Within LDA, Mn₂SeTe [#156] (remark: not the ground state) is found to have a second-order elastic constant C12 of 38.69 GPa, a second-order elastic constant C13 of 37.46 GPa, a second-order elastic constant C33 of 72.12 GPa, a second-order elastic constant C44 of 11.01 GPa, a max. atomic spin moment ms of 4.775 μB and a ν_VRH of 0.381.
InGa₄N₅ [#8] (3 GPa) was studied in GFN1-xTB (tight binding), where its cell volume per atom equals 13.2 Å³ per atom.
Within PBEsol, Fe14AlSi [Cmmm] is found to have a polycrystalline P-wave velocity of 6.349 km s⁻¹, an isotropic aggregate VS of 3.523 km s⁻¹ and a Debye temperature from elastic wave velocities of 527.6 K.
MnGeN2 [R-3m] was studied in r²SCAN (remark: not the ground state), where its DOS within ~0.4 eV of EF equals 0.209 states/eV per atom and its max. atomic spin moment ms equals 2.860 μB. When MnGeN2 (Pna21) is measured, the ordered moment is 3.5 μB (for Mn, 298 K).